First-principles data

Crystal, Space group, Theory, Remark, ΔE_f [eV atom⁻¹]
HfVN2, P4/mmm, LDA, doubtful: it includes the strain energy of another functional's geometry, -1.96